First-principles data

[DFT (r2SCAN)] ZrN [Fm3̄m], He at an interstitial site (Heᵢ), most stable position, He coordination: 4 N + 4 Zr: smallest ħω of the three localized He modes in a rigid host lattice = 89 meV, energy quantum of the second-highest of the three localised helium vibrations with the host held fixed = 89 meV, highest He vibrational frequency ħω in the rigid-lattice approximation = 89 meV
[DFT (r2SCAN)] Ti [P6₃/mmc], interstitial He (Heᵢ) diffusion, rate-limiting transition state for 3D diffusion, He adjacent to 4 Ti: lower local-mode energy ħω_⊥ of helium transverse to the path (frozen host) = 48 meV, higher vibrational energy ħω of He perpendicular to the migration path (host atoms fixed) = 49 meV